First-principles data

| crystal | symmetry | case | expt. | functional | result |
|---|---|---|---|---|---|
| hexagonal CrSb | P6₃/mmc, no. 194 | at the lattice parameters of CrAs | unstrained CrSb (B8_1 (NiAs type), P63/mmc): ordered moment = 2.7 μB (for Cr, given as 2S, below Neel point, neutron diffraction) | DFT (PBEsol) | density of states N(E) averaged over approximately E_F ± 0.2 eV 0.692 states/eV per atom; average Fermi velocity 3.230 10⁵ m/s; spin polarization around the Fermi energy 5.18 %; highest spin magnetic moment among all atomic sites 1.910 μB |
| tetragonal RuNiAl₃ | I4mm, no. 107 | under biaxial strain of +2% in the (110) plane | - | DFT (PBE) | density of states N(E) averaged over approximately E_F ± 0.2 eV 0.314 states/eV per atom; strain-induced change in total energy 9.678 meV per atom; average in-plane stress (tensile positive) 5.573 GPa |